Relaxed structures from a DFT study of interstitial O near the interface of monoclinic HfO2(001) on amorphous SiO2

They can include metastable forms and reference structures, such as a clean host or a free molecule. Learned potentials proposed many of the starting structures, and made any amorphous part.

A periodic cell (Hf50O179Si39, charge +2, net moment 2 μB), relaxed in HSE06:
268
Lattice="11.4649 0 0 0.1224 11.5557 0 0 0 26.6217" pbc="T T T"
O 0.522 4.086 0.025
O 10.485 1.841 0.073
O 2.88 8.649 0.065
O 7.938 8.856 0.082
O 3.44 11.327 0.07
O 1.189 6.739 0.198
O 6.122 4.151 0.277
O 2.774 2.299 0.486
O 9.645 5.295 0.53
O 0.589 9.311 0.482
O 7.45 0.271 0.593
Hf 5.685 11.411 0.617
O 5.465 7.014 0.731
Hf 3.554 6.79 0.896
Hf 9.995 9.029 0.933
Hf 0.774 2.245 1.181
Hf 7.729 4.511 1.199
Hf 4.698 3.197 1.347
Hf 9.116 0.81 1.367
Hf 2.395 10.108 1.517
Hf 0.123 5.596 1.553
Hf 6.816 8.016 1.639
O 3.593 4.917 1.734
O 1.179 0.323 1.753
O 8.29 2.71 1.786
O 5.829 9.745 1.855
O 10.624 7.369 1.983
O 5.458 1.471 2.344
O 7.737 6.185 2.434
O 10.115 10.713 2.373
O 0.897 3.788 2.515
O 3.271 8.367 2.546
O 10.81 1.766 2.71
O 8.606 8.691 2.687
O 6.29 4.048 2.795
O 1.65 6.284 2.819
O 3.832 10.975 2.769
O 3.524 2.865 3.198
O 10.323 5.136 3.22
O 1.234 9.75 3.25
O 8.133 0.58 3.258
O 5.884 7.603 3.467
Hf 0.2 0.011 3.608
Hf 7.128 2.309 3.635
Hf 2.612 4.633 3.651
Hf 9.482 6.985 3.662
Hf 4.82 9.362 3.707
Hf 3.958 1.067 3.986
Hf 10.845 3.369 4.112
Hf 6.304 5.71 4.129
Hf 1.753 7.947 4.093
Hf 8.65 10.32 4.053
O 1.92 0.811 4.382
O 6.638 10.06 4.431
O 8.842 3.052 4.488
O 4.307 5.418 4.452
O 11.208 7.589 4.542
O 5.848 1.331 5.016
O 10.525 10.565 5.022
O 1.289 3.653 5.077
O 8.2 5.948 5.093
O 3.626 8.265 5.139
O 11.135 1.483 5.314
O 8.925 8.405 5.331
O 4.358 10.732 5.33
O 6.586 3.795 5.357
O 2.051 6.088 5.4
O 3.581 2.063 5.872
O 10.487 4.396 5.942
O 1.351 8.983 5.915
O 8.267 11.32 5.909
O 5.943 6.611 6.027
Hf 1.585 1.758 6.228
Hf 8.469 4.08 6.292
Hf 3.919 6.386 6.326
Hf 10.829 8.661 6.28
Hf 6.266 10.988 6.252
Hf 9.879 0.459 6.663
Hf 5.308 2.759 6.664
Hf 0.767 5.074 6.732
Hf 7.683 7.376 6.737
Hf 3.092 9.679 6.707
O 2.099 11.462 7.013
O 8.958 2.276 7.135
O 4.345 4.547 7.104
O 6.689 9.143 7.075
O 11.3 6.868 7.192
O 6.203 1.077 7.648
O 10.855 10.325 7.615
O 1.632 3.375 7.689
O 8.555 5.676 7.747
O 3.979 7.982 7.747
O 0.078 1.341 7.936
O 4.767 10.548 7.911
O 6.991 3.647 7.97
O 2.432 5.938 8.023
O 9.346 8.233 7.969
O 8.829 0.147 8.517
O 4.253 2.441 8.5
O 2.013 9.339 8.53
O 11.142 4.72 8.63
O 6.652 7.056 8.663
Hf 1.065 11.144 8.828
Hf 7.887 1.912 8.879
Hf 3.306 4.209 8.886
Hf 5.644 8.828 8.895
Hf 10.231 6.532 8.953
Hf 4.683 0.615 9.251
Hf 0.118 2.89 9.331
Hf 9.37 9.884 9.286
Hf 7.051 5.213 9.369
Hf 2.464 7.573 9.402
O 2.676 0.303 9.627
O 7.382 9.56 9.69
O 5.049 4.909 9.826
O 9.616 2.547 9.901
O 0.494 7.128 9.892
O 6.562 0.864 10.244
O 11.245 10.153 10.168
O 1.957 3.237 10.285
O 8.911 5.478 10.406
O 4.392 7.742 10.379
O 0.433 1.034 10.527
O 7.311 3.333 10.533
O 5.115 10.218 10.494
O 2.798 5.603 10.621
O 9.663 7.975 10.606
O 4.284 1.647 11.042
O 8.953 10.944 11.12
O 2.08 8.703 11.184
O 6.647 6.138 11.445
Hf 2.303 1.171 11.504
O 11.22 3.962 11.468
Hf 9.17 3.671 11.63
Hf 4.675 5.91 11.598
Hf 7.04 10.464 11.557
Hf 0.104 8.255 11.679
Hf 6.095 2.212 11.778
Hf 10.737 11.547 11.799
Hf 1.6 4.568 11.891
Hf 3.863 9.402 11.898
Hf 8.421 7.078 11.956
O 7.46 8.707 12.32
O 2.987 11.067 12.253
O 4.958 3.871 12.496
O 1.229 6.635 12.668
O 11.025 9.847 12.656
O 7.176 0.681 12.846
O 9.615 1.676 12.771
O 2.482 2.874 12.816
O 7.604 3.081 13.036
O 3.874 7.575 12.961
O 0.705 0.618 13.11
O 9.163 5.124 13.085
O 10.263 7.259 13.119
O 5.442 10.484 13.054
O 3.118 5.272 13.297
Si 3.94 3.093 13.536
O 4.736 1.583 13.557
Si 8.226 1.696 13.627
Si 2.582 6.78 13.594
Si 5.019 0.038 14.206
Si 9.752 6.127 14.205
O 1.571 9.751 14.236
Si 0.826 11.23 14.417
O 8.393 6.868 14.728
O 0.293 2.981 15.019
O 3.905 11.011 15.014
O 10.77 11.015 14.994
O 3.821 3.443 15.061
O 2.208 7.344 15.055
O 8.185 1.665 15.243
O 6.12 0.245 15.35
O 10.538 5.528 15.486
Si 1.585 8.766 15.54
O 1.508 0.334 15.677
O 8.952 9.217 15.829
O 11.504 8.678 15.996
O 0.633 3.162 16.145
Si 8.372 7.734 16.11
Si 10.4 9.882 16.096
Si 6.873 1.376 16.213
Si 2.91 11.082 16.272
O 5.983 2.73 16.383
Si 4.578 3.549 16.48
O 6.87 7.744 16.6
O 2.48 9.549 16.643
O 4.747 5.134 16.715
Si 10.471 5.869 17.13
O 9.283 6.963 17.206
O 3.442 0.293 17.51
O 3.542 2.932 17.536
O 0.429 6.496 17.516
O 10.447 10.554 17.536
O 7.2 0.781 17.671
O 4.614 7.686 17.678
O 6.339 9.915 17.834
Si 4.317 6.104 17.945
Si 6.091 8.334 17.883
O 10.202 4.689 18.231
O 2.781 5.914 18.313
Si 3.116 1.629 18.38
O 1.55 1.605 18.732
Si 7.073 11.08 18.697
Si 1.354 6.39 18.844
Si 10.144 10.664 19.114
O 5.235 5.602 19.162
O 6.658 7.803 19.305
O 8.529 10.682 19.296
O 10.745 0.441 19.639
O 1.44 7.805 19.581
O 4.047 1.652 19.674
Si 10.826 4.42 19.755
O 0.712 5.301 19.835
Si 0.473 1.481 19.942
O 10.823 9.41 19.881
O 6.023 11.342 19.886
O 11.194 2.894 20.04
Si 6.233 6.455 20.09
O 7.511 5.545 20.372
Si 0.803 8.968 20.479
O 1.875 10.19 20.465
Si 4.898 0.752 20.699
O 9.862 4.85 20.973
O 1.297 1.044 21.283
O 5.922 1.705 21.486
O 5.443 6.793 21.462
Si 8.402 5.022 21.608
Si 2.282 11.254 21.633
O 3.892 11.533 21.597
O 5.254 4.172 21.947
O 0.605 8.499 22.017
O 7.785 3.605 22.156
Si 6.289 2.996 22.357
Si 5.038 5.664 22.543
O 8.358 6.17 22.769
O 1.781 10.594 23.046
O 3.543 5.788 23.069
Si 0.784 9.33 23.392
O 6.009 5.801 23.829
O 6.057 2.474 23.882
O 10.813 9.818 23.925
Si 7.388 6.58 24.016
O 10.128 0.697 24.299
O 1.683 4.7 24.337
O 7.103 8.143 24.252
O 11.232 2.982 24.385
O 8.299 10.382 24.448
Si 3.203 5.163 24.527
O 3.523 1.418 24.558
O 1.34 8.379 24.573
O 10.672 5.484 24.745
Si 9.82 10.757 24.761
Si 4.796 2.423 24.865
O 4.112 3.872 24.912
Si 0.313 4.357 25.036
Si 11.085 1.611 25.174
Si 7.282 9.409 25.256
O 8.106 6.015 25.367
O 1.12 1.083 25.659
O 3.453 6.214 25.671
O 5.955 10.206 25.671
Si 9.668 6.202 25.776
Si 2.756 1.095 25.949
O 10.131 7.708 25.995
Si 1.383 8.214 26.168
O 5.195 1.822 26.34
O 9.971 10.765 26.383

A periodic cell (Hf50O179Si39, charge +1, net moment 1 μB), relaxed in HSE06:
268
Lattice="11.4649 0 0 0.1224 11.5557 0 0 0 26.6217" pbc="T T T"
O 0.517 4.075 0.036
O 10.479 1.83 0.086
O 2.873 8.638 0.074
O 7.931 8.85 0.098
O 3.435 11.315 0.085
O 1.185 6.724 0.211
O 6.111 4.143 0.29
O 2.761 2.289 0.496
O 9.633 5.28 0.54
O 0.581 9.296 0.495
O 7.443 0.262 0.601
Hf 5.676 11.407 0.645
O 5.46 7.009 0.73
Hf 3.551 6.778 0.905
Hf 9.986 9.016 0.951
Hf 0.765 2.231 1.201
Hf 7.719 4.496 1.217
Hf 9.106 0.799 1.386
Hf 4.689 3.187 1.368
Hf 2.388 10.093 1.534
Hf 0.115 5.582 1.572
O 3.587 4.909 1.746
Hf 6.807 8.002 1.657
O 1.173 0.311 1.766
O 8.282 2.696 1.796
O 5.822 9.734 1.866
O 10.615 7.354 1.993
O 5.446 1.453 2.35
O 7.725 6.17 2.445
O 10.104 10.698 2.382
O 0.887 3.772 2.53
O 3.261 8.35 2.552
O 10.799 1.748 2.723
O 8.598 8.673 2.7
O 6.278 4.028 2.807
O 1.638 6.264 2.837
O 3.824 10.959 2.781
O 3.514 2.852 3.21
O 10.313 5.12 3.228
O 8.121 0.566 3.267
O 1.224 9.735 3.256
O 5.867 7.584 3.471
Hf 0.315 11.554 3.628
Hf 7.118 2.296 3.659
Hf 2.6 4.619 3.677
Hf 9.474 6.97 3.682
Hf 4.81 9.347 3.725
Hf 3.945 1.053 4.009
Hf 10.834 3.355 4.135
Hf 6.292 5.693 4.148
Hf 1.746 7.932 4.111
Hf 8.641 10.306 4.072
O 1.909 0.793 4.4
O 6.63 10.037 4.441
O 8.83 3.042 4.494
O 4.297 5.394 4.469
O 11.201 7.567 4.554
O 5.834 1.32 5.021
O 10.518 10.554 5.031
O 1.281 3.64 5.094
O 8.191 5.935 5.1
O 3.617 8.252 5.145
O 11.127 1.47 5.325
O 8.923 8.39 5.343
O 4.353 10.72 5.339
O 6.576 3.782 5.37
O 2.046 6.075 5.418
O 3.567 2.05 5.885
O 10.475 4.385 5.949
O 1.34 8.976 5.91
O 8.257 11.306 5.91
O 5.932 6.599 6.03
Hf 1.569 1.741 6.261
Hf 8.456 4.063 6.315
Hf 10.825 8.639 6.303
Hf 6.258 10.971 6.269
Hf 3.91 6.359 6.357
Hf 9.875 0.436 6.684
Hf 5.286 2.756 6.692
Hf 3.082 9.659 6.722
Hf 0.756 5.057 6.762
Hf 7.674 7.357 6.755
O 2.104 11.448 7.028
O 8.942 2.25 7.125
O 4.329 4.533 7.132
O 6.693 9.133 7.09
O 11.302 6.859 7.211
O 6.18 1.059 7.647
O 10.849 10.298 7.625
O 1.621 3.356 7.712
O 3.971 7.963 7.749
O 8.544 5.661 7.751
O 0.07 1.306 7.943
O 4.761 10.523 7.92
O 6.982 3.63 7.978
O 9.337 8.208 7.984
O 2.42 5.915 8.052
O 8.801 0.106 8.509
O 4.24 2.428 8.521
O 1.989 9.307 8.511
O 11.123 4.708 8.616
O 6.631 7.036 8.649
Hf 1.062 11.124 8.848
Hf 7.877 1.887 8.881
Hf 5.637 8.808 8.911
Hf 3.277 4.194 8.957
Hf 10.224 6.518 8.985
Hf 4.684 0.599 9.264
Hf 9.361 9.856 9.309
Hf 0.114 2.893 9.37
Hf 7.038 5.208 9.393
Hf 2.455 7.558 9.427
O 2.683 0.262 9.648
O 7.381 9.505 9.725
O 5.037 4.893 9.838
O 9.588 2.488 9.877
O 0.491 7.103 9.922
O 6.573 0.841 10.242
O 11.235 10.132 10.177
O 1.956 3.209 10.327
O 8.913 5.451 10.398
O 4.377 7.729 10.368
O 0.437 0.997 10.528
O 7.304 3.318 10.533
O 5.13 10.215 10.499
O 9.657 7.95 10.633
O 2.772 5.575 10.678
O 4.301 1.622 11.047
O 2.082 8.784 11.136
O 8.957 10.926 11.127
O 11.203 3.854 11.31
O 6.65 6.147 11.428
Hf 2.305 1.196 11.504
Hf 9.158 3.646 11.601
Hf 4.658 5.908 11.609
Hf 7.056 10.419 11.591
Hf 0.114 8.249 11.703
Hf 6.111 2.178 11.783
Hf 10.743 11.529 11.811
Hf 3.843 9.45 11.883
Hf 8.435 7.041 12.028
Hf 1.518 4.583 12.052
O 3.01 11.122 12.315
O 7.501 8.699 12.393
O 5.006 3.851 12.494
O 1.389 6.816 12.657
O 11.032 9.841 12.687
O 9.632 1.655 12.779
O 2.555 2.868 12.805
O 7.203 0.638 12.858
O 7.609 3.036 13.034
O 9.045 5.112 13.041
O 3.979 7.689 12.982
O 0.695 0.647 13.126
O 10.336 7.16 13.087
O 5.452 10.478 13.066
O 3.26 5.378 13.284
Si 3.995 3.077 13.532
O 11.446 4.976 13.549
O 4.792 1.576 13.574
Si 8.243 1.665 13.63
Si 2.704 6.875 13.608
Si 5.043 0.028 14.218
O 0.891 4.356 14.236
Si 9.88 5.953 14.184
O 1.601 9.802 14.265
Si 0.845 11.275 14.442
O 8.528 6.844 14.683
O 10.803 11.024 15.036
O 3.856 3.451 15.053
O 2.312 7.402 15.085
O 3.927 11.04 15.051
O 8.203 1.652 15.249
O 6.15 0.22 15.362
O 10.341 5.357 15.646
Si 1.627 8.799 15.553
O 1.531 0.402 15.689
O 8.988 9.198 15.799
O 11.546 8.661 15.998
Si 8.419 7.701 16.055
Si 10.428 9.854 16.096
Si 6.893 1.361 16.216
Si 2.917 11.129 16.291
O 5.995 2.71 16.396
Si 4.599 3.548 16.475
O 6.895 7.74 16.518
O 4.773 5.13 16.721
O 2.478 9.603 16.678
Si 10.373 5.82 17.214
O 9.254 6.99 17.258
O 3.439 0.325 17.546
O 3.554 2.956 17.541
O 0.365 6.423 17.544
O 10.449 10.497 17.554
O 7.221 0.765 17.675
O 4.653 7.668 17.667
Si 6.147 8.291 17.838
O 6.389 9.875 17.845
Si 4.316 6.097 17.942
O 2.77 5.934 18.288
Si 3.118 1.669 18.398
O 10.117 4.683 18.364
Si 7.088 11.065 18.697
O 1.551 1.671 18.756
Si 1.329 6.353 18.839
Si 10.15 10.65 19.124
O 5.208 5.58 19.179
O 6.71 7.727 19.256
O 8.539 10.692 19.326
O 10.766 0.434 19.615
O 1.399 7.771 19.58
O 4.045 1.681 19.699
Si 10.819 4.407 19.837
O 0.731 5.256 19.857
O 10.816 9.412 19.925
O 6.014 11.345 19.863
Si 0.475 1.482 19.958
O 11.172 2.876 20.127
Si 6.248 6.414 20.077
O 7.515 5.49 20.385
Si 0.798 8.941 20.491
O 1.888 10.148 20.472
Si 4.901 0.751 20.694
O 9.886 4.856 21.076
O 1.302 1.009 21.285
O 5.93 1.688 21.498
O 5.469 6.774 21.456
Si 8.398 5.011 21.646
Si 2.292 11.222 21.631
O 3.899 11.514 21.586
O 5.255 4.158 21.96
O 0.61 8.472 22.032
O 7.784 3.592 22.199
Si 6.286 2.979 22.376
Si 5.039 5.656 22.542
O 8.328 6.178 22.785
O 1.794 10.568 23.049
O 3.54 5.782 23.063
Si 0.787 9.313 23.401
O 5.989 5.8 23.843
O 6.043 2.454 23.897
O 10.816 9.814 23.925
Si 7.366 6.581 24.038
O 10.121 0.687 24.312
O 1.671 4.708 24.342
O 7.079 8.142 24.275
O 11.239 2.967 24.399
Si 3.196 5.161 24.526
O 8.299 10.365 24.458
O 3.51 1.406 24.572
O 1.332 8.364 24.587
O 10.655 5.465 24.757
Si 9.819 10.743 24.771
Si 4.78 2.413 24.879
O 4.098 3.863 24.904
Si 0.308 4.348 25.05
Si 11.081 1.597 25.189
Si 7.273 9.409 25.277
O 8.092 6.009 25.38
O 1.112 1.06 25.669
O 3.449 6.207 25.672
O 5.949 10.211 25.686
Si 9.656 6.189 25.79
Si 2.747 1.081 25.966
O 10.121 7.695 26.005
Si 1.376 8.2 26.183
O 5.181 1.817 26.354
O 9.97 10.748 26.391

A periodic cell (Hf50O179Si39, charge +1, net moment 1 μB), relaxed in HSE06:
268
Lattice="11.4649 0 0 0.1224 11.5557 0 0 0 26.6217" pbc="T T T"
O 0.515 4.082 0.043
O 10.477 1.837 0.092
O 2.871 8.645 0.081
O 7.929 8.857 0.105
O 3.433 11.322 0.091
O 1.183 6.731 0.218
O 6.109 4.15 0.296
O 2.76 2.296 0.503
O 9.631 5.287 0.547
O 0.579 9.302 0.501
O 7.441 0.269 0.607
O 5.457 7.016 0.737
Hf 5.674 11.414 0.652
Hf 3.548 6.785 0.912
Hf 9.984 9.023 0.958
Hf 0.763 2.238 1.207
Hf 7.717 4.503 1.223
Hf 9.104 0.806 1.392
Hf 4.688 3.194 1.374
Hf 2.386 10.1 1.541
Hf 0.113 5.588 1.578
Hf 6.805 8.009 1.664
O 1.171 0.318 1.773
O 8.28 2.703 1.802
O 3.585 4.915 1.752
O 5.821 9.74 1.873
O 10.613 7.361 1.999
O 5.444 1.46 2.356
O 10.102 10.704 2.388
O 0.885 3.778 2.536
O 7.723 6.177 2.451
O 3.259 8.357 2.558
O 10.797 1.755 2.729
O 8.596 8.68 2.706
O 6.276 4.035 2.813
O 1.637 6.271 2.842
O 3.822 10.966 2.787
O 3.512 2.858 3.217
O 10.311 5.127 3.235
O 8.119 0.572 3.273
O 1.222 9.742 3.263
O 5.865 7.591 3.478
Hf 0.191 0.005 3.635
Hf 7.116 2.302 3.666
Hf 2.598 4.626 3.683
Hf 9.472 6.976 3.689
Hf 4.808 9.354 3.731
Hf 3.943 1.06 4.016
Hf 10.832 3.362 4.141
Hf 1.744 7.939 4.117
Hf 8.639 10.313 4.079
Hf 6.29 5.7 4.155
O 1.907 0.799 4.407
O 6.627 10.044 4.448
O 8.828 3.049 4.5
O 4.295 5.4 4.475
O 11.199 7.574 4.56
O 5.832 1.327 5.028
O 10.516 10.561 5.037
O 1.279 3.646 5.1
O 8.188 5.942 5.107
O 3.615 8.259 5.151
O 11.125 1.477 5.331
O 8.921 8.397 5.35
O 4.351 10.727 5.346
O 6.574 3.789 5.377
O 2.043 6.082 5.425
O 3.565 2.057 5.892
O 1.338 8.983 5.917
O 8.255 11.313 5.916
O 10.473 4.391 5.955
O 5.93 6.606 6.037
Hf 1.567 1.748 6.268
Hf 8.454 4.07 6.322
Hf 10.822 8.646 6.31
Hf 6.256 10.977 6.275
Hf 3.908 6.366 6.363
Hf 9.873 0.443 6.691
Hf 5.284 2.763 6.699
Hf 3.08 9.665 6.729
Hf 0.754 5.064 6.768
Hf 7.672 7.364 6.761
O 2.102 11.455 7.035
O 8.94 2.257 7.132
O 4.327 4.54 7.139
O 6.691 9.14 7.097
O 11.3 6.866 7.218
O 10.847 10.304 7.632
O 6.178 1.066 7.654
O 1.618 3.362 7.719
O 8.542 5.668 7.758
O 3.969 7.97 7.756
O 4.759 10.529 7.926
O 0.068 1.313 7.95
O 6.98 3.637 7.985
O 9.335 8.215 7.991
O 2.418 5.922 8.058
O 8.799 0.113 8.516
O 4.238 2.434 8.528
O 1.987 9.314 8.518
O 11.121 4.715 8.622
O 6.629 7.042 8.656
Hf 7.875 1.894 8.888
Hf 5.635 8.815 8.918
Hf 1.06 11.131 8.855
Hf 3.275 4.201 8.963
Hf 10.221 6.524 8.992
Hf 4.681 0.606 9.271
Hf 9.359 9.862 9.316
Hf 0.112 2.9 9.377
Hf 7.035 5.215 9.4
Hf 2.453 7.564 9.434
O 2.681 0.269 9.655
O 7.378 9.512 9.732
O 5.034 4.9 9.845
O 9.585 2.495 9.884
O 0.488 7.11 9.929
O 6.571 0.848 10.249
O 11.233 10.139 10.184
O 1.954 3.216 10.333
O 8.911 5.458 10.405
O 4.375 7.736 10.375
O 0.435 1.003 10.535
O 7.301 3.324 10.54
O 5.128 10.222 10.506
O 9.654 7.957 10.641
O 2.769 5.582 10.685
O 4.299 1.629 11.054
O 2.08 8.79 11.142
O 8.954 10.932 11.134
O 11.201 3.861 11.317
O 6.647 6.155 11.434
Hf 2.302 1.203 11.511
Hf 9.156 3.653 11.609
Hf 4.656 5.915 11.616
Hf 7.053 10.426 11.599
Hf 0.112 8.256 11.71
Hf 6.109 2.184 11.79
Hf 10.741 11.536 11.818
Hf 3.84 9.457 11.89
Hf 8.433 7.048 12.036
Hf 1.516 4.589 12.058
O 3.007 11.128 12.322
O 7.5 8.706 12.4
O 5.004 3.858 12.501
O 1.386 6.823 12.664
O 11.029 9.848 12.693
O 9.629 1.661 12.787
O 2.553 2.875 12.811
O 7.201 0.645 12.865
O 7.607 3.043 13.041
O 9.042 5.12 13.048
O 3.975 7.695 12.989
O 0.693 0.653 13.133
O 10.334 7.167 13.094
O 5.449 10.485 13.073
O 3.257 5.384 13.291
Si 3.993 3.084 13.539
O 4.789 1.583 13.582
Si 8.24 1.672 13.637
O 11.444 4.985 13.555
Si 2.701 6.881 13.614
Si 5.04 0.034 14.225
O 0.886 4.362 14.241
Si 9.878 5.96 14.191
O 1.598 9.807 14.272
Si 0.842 11.281 14.449
O 8.525 6.85 14.69
O 10.8 11.03 15.043
O 3.852 3.457 15.06
O 2.308 7.408 15.092
O 3.925 11.045 15.059
O 8.2 1.659 15.256
O 6.147 0.225 15.369
Si 1.623 8.805 15.559
O 1.528 0.408 15.696
O 10.34 5.364 15.653
O 8.985 9.205 15.806
O 11.542 8.667 16.004
Si 8.416 7.707 16.062
Si 10.425 9.861 16.103
Si 6.89 1.367 16.223
Si 2.914 11.134 16.298
O 5.991 2.715 16.403
Si 4.595 3.554 16.482
O 6.893 7.746 16.525
O 4.77 5.136 16.729
O 2.474 9.608 16.685
Si 10.371 5.827 17.221
O 9.251 6.997 17.265
O 3.551 2.962 17.547
O 3.436 0.33 17.553
O 0.363 6.43 17.552
O 10.447 10.502 17.561
O 7.218 0.771 17.682
O 4.651 7.674 17.674
Si 6.144 8.297 17.845
Si 4.314 6.103 17.949
O 6.386 9.882 17.852
O 2.768 5.94 18.296
Si 3.114 1.674 18.405
O 10.115 4.689 18.371
Si 7.085 11.071 18.704
O 1.548 1.677 18.763
Si 1.326 6.359 18.846
Si 10.148 10.656 19.131
O 5.206 5.587 19.186
O 6.708 7.734 19.263
O 8.536 10.697 19.333
O 10.764 0.44 19.622
O 1.397 7.777 19.588
O 4.042 1.688 19.705
Si 10.817 4.414 19.844
O 0.729 5.261 19.864
O 10.814 9.418 19.932
O 6.011 11.351 19.87
Si 0.472 1.488 19.965
O 11.169 2.882 20.134
Si 6.246 6.421 20.084
O 7.513 5.497 20.392
Si 0.796 8.947 20.498
O 1.885 10.155 20.479
Si 4.898 0.757 20.701
O 9.883 4.863 21.083
O 1.3 1.015 21.291
O 5.927 1.695 21.503
O 5.467 6.782 21.463
Si 2.289 11.229 21.638
O 3.897 11.521 21.593
Si 8.396 5.018 21.653
O 5.253 4.166 21.966
O 0.608 8.479 22.039
O 7.782 3.599 22.205
Si 6.283 2.986 22.382
Si 5.037 5.663 22.549
O 8.326 6.185 22.792
O 3.538 5.789 23.069
O 1.792 10.574 23.055
Si 0.785 9.319 23.408
O 6.041 2.461 23.902
O 5.987 5.806 23.85
O 10.814 9.821 23.932
Si 7.364 6.588 24.045
O 10.119 0.694 24.318
O 1.669 4.715 24.348
O 7.076 8.149 24.282
O 11.237 2.974 24.405
Si 3.193 5.168 24.532
O 8.297 10.372 24.465
O 3.508 1.413 24.578
O 1.33 8.37 24.594
O 10.653 5.471 24.763
Si 9.817 10.75 24.778
Si 4.779 2.42 24.885
O 4.095 3.87 24.909
Si 0.306 4.355 25.056
Si 11.079 1.604 25.195
Si 7.271 9.415 25.284
O 8.09 6.016 25.387
O 1.11 1.066 25.675
O 3.447 6.214 25.679
O 5.947 10.217 25.692
Si 9.654 6.196 25.796
Si 2.745 1.087 25.972
O 10.119 7.701 26.012
Si 1.374 8.207 26.19
O 5.179 1.824 26.36
O 9.968 10.755 26.398
